With harmonic transition-state theory on rev-vdW-DF2, we obtain for the reaction Rh(acac)3* → Rh(acac)2* + acac* on Rh(111) precovered with 3.8 NH per nm² (1.57 nm² cell, acac: acetylacetonate) (remark: this method missed its lab check on clean surfaces' barriers; any barrier to entering the layer is left out; only an estimate, as no saddle converged; may be too fast, as any rise to the separated fragments isn't counted) a log10 of the reaction probability per collision from the gas (300 °C, if the layer doesn't block it) of -7.5.